First-principles data

| crystal | system | method | remark | ground-state Bader charge of Cu [e] | atoms-in-molecules (AIM) charge on Cu with the core vacancy present and its charge counted [e] | full span of initial-state Cu 2p3/2 XPS shifts within the set of like atoms (highest − lowest) [eV] |
|---|---|---|---|---|---|---|
| uncovered (111) face of copper | surface Cu atom (bonded to 9 Cu, and to Cl of the adsorbate; level with the adsorbate-free surface's top heavy atom; one of 9 alike) beside the adsorbed product of the step MoCl3* → MoCl2* + Cl* (earlier: MoCl5 dissociates at its bond to Cl, then the fragment gives Cl to the face), coverage 1.14 × 10¹⁴ cm⁻² | r2SCAN on r2SCAN+rVV10 geometries | the product may have lower forms | 0.15 | 0.65 | 0.14 |